Calculated properties

tetragonal Eu₄In₂C in I4₁/amd by PBE+U → mean atomic volume 30.2 Å³/atom